Q: What does DFT-HSE06 give for a (1 0 0) slab of CdCa<sub>2</sub>As<sub>2</sub> (Cmc2<sub>1</sub>) (thickness t = 8.6 Å)?
A: The ionization potential is 4.32 eV.

Q: What does DFT-HSE06 give for a (1 1 0) slab of WTiN (I4<sub>1</sub>md) (thickness t = 4.5 Å) (remark: doubtful: it includes the strain energy of another functional's geometry)?
A: The surface energy is 3.08 J/m².

Q: What does PBEsol+DMFT give for Au<sub>4</sub>Pd<sub>2</sub>Ca (I4/mmm)?
A: The largest lasting moment of a d shell in the paramagnet is 0.015 μB, the largest instantaneous moment of a d shell is 0.618 μB and the mass enhancement of the quasiparticles is 1.018.

Q: What does r2SCAN+SOC give for Ta2WGe6 (C222) (remark: doubtful: it includes the strain energy of another functional's geometry)?
A: The formation energy is -0.05 eV per atom.

Task: estimate the HISS result for ytterbium diboride (YbB<sub>2</sub>) (P6/mmm).
Answer: density of states within about 0.4 eV of the Fermi level 0.324 states/eV per atom

Task: estimate the HISS result for CrNb<sub>3</sub> (Fm-3m).
Answer: density of states within about 0.2 eV of the Fermi level 0.995 states/eV per atom and mean Fermi velocity 5.309 10⁵ m/s

Task: estimate the r2SCAN-L result for Mg3Hf2TiPd6 (Cmmm).
Answer: volume 17.1 Å³ per atom

Q: What does DFT-PBEsol give for Pb<sub>4</sub>CaTeSe<sub>4</sub> (I4/m)?
A: The computed band gap is 0.87 eV.

Q: What does HSE12 give for a (1 0 0) slab of Ga<sub>2</sub>AgAsSe<sub>2</sub> (I-4m2) (thickness t = 8.0 Å)?
A: The computed band gap is 0.67 eV.

Q: What does DFT-PBEsol give for a (110)-oriented slab of InAgLaSr (~8 Å thick)?
A: The computed band gap is 0.00 eV.

Q: What does DFT-PBEsol give for BaSiGe (P2<sub>1</sub>3)?
A: The formation energy is -0.46 eV per atom.

Task: estimate the OFR2 result for the (001) surface of Ir5Rh4 (I4/mmm) (5.7 Å film).
Answer: work function 5.12 eV

Q: What does HSE03 give for a neutral Zr-on-Cu antisite (ZrCu) in CuRh<sub>2</sub>Zr (Fm-3m) (32-atom supercell)?
A: The density of states within about 0.4 eV of the Fermi level is 0.319 states/eV per atom.

Task: estimate the DFT-PBEsol result for a neutral Si vacancy in Cu2FeSiSe4 (Fmm2) (32-atom cell) (remark: doubtful: the moment doesn't fit the electron count, so bands are partly filled on this k-mesh).
Answer: net spin moment of the cell 0.634 μB and largest spin moment on one atom 3.095 μB

Q: What does DFT-r2SCAN give for AlPt<sub>6</sub>Ba<sub>2</sub>P (R-3m)?
A: The lattice constant a is 6.544 Å, the lattice constant c is 17.05 Å, the density is 11.84 g/cm³, the mean distance to the nearest neighbour is 2.584 Å and the shortest distance between two atoms is 2.373 Å.

Task: estimate the HSE12s result for Sc<sub>4</sub>Sb<sub>3</sub>AsO<sub>12</sub> (R3m) (remark: doubtful: it includes the strain energy of another functional's geometry).
Answer: energy of mixing from ScAsO3 and ScSbO3 in the R3m structure 2.355 meV/atom